First-principles data

According to mBJ, CsH$_{2}$SbO$_{4}$ (P2$_{1}$, no. 4) (-1.5% biaxial strain in the (001) plane) has a conduction-band effective mass of 1.02 mₑ.
At the r2SCAN meta-GGA level, Au$_{3}$CuSn$_{4}$ (P2/m, no. 10) (-3% uniaxial strain along [001]) shows an a-axis lattice constant of 5.485 angstrom, a lattice parameter b of 4.400 angstrom, a c lattice constant of 7.218 angstrom, a D$_{calc}$ of 10.77 g/cm3, an average distance from each atom to its closest neighbor of 2.746 angstrom and a shortest Au nearest-neighbour distance of 2.742 angstrom.
At the rigid-ion Morse (force field) level, spinel ZnSc$_{2}$O$_{4}$ (-2% biaxial strain in the (001) plane) shows a mean atomic volume of 11.6 A^3/atom.
According to DFT (PBEsol), TlScS$_{2}$ (P6$_{3}$/mmc, no. 194) (+1% biaxial strain in the (0001) plane) (remark: without LO-TO splitting) has a highest Γ-point phonon frequency of 352 cm^-1.
At the r2SCAN meta-GGA level, Pb$_{3}$Si$_{5}$C$_{4}$Ge$_{4}$ (Pm, no. 6) (remark: doubtful: it includes the strain energy of another functional's geometry) shows a formation energy per atom of 0.49 eV per atom.
According to HSE06@PBE, MgPbO2 (P4mm) has a calculated electronic band gap of 2.86 eV.
At the r2SCAN meta-GGA level, high-temperature tetragonal La$_{2}$CuO$_{4}$ (+2% uniaxial strain along [001]) shows an electronic density of states near the Fermi level (within about 0.2 eV) of 0.134 states/eV per atom, a strain energy per atom of 3.419 meV per atom and a uniaxial stress σ (positive in tension) of 4.202 GPa.
At the DFT (PBEsol) level, Sr$_{2}$ZrFeO$_{6}$ (Fm$\bar{3}$m, no. 225) (+1.6% uniaxial strain along [110]) shows an electronic density of states near the Fermi level (within about 0.2 eV) of 0.363 states/eV per atom, a spin polarization ratio near the Fermi energy of -99.97 % and a maximum local spin moment of 1.688 μ_B.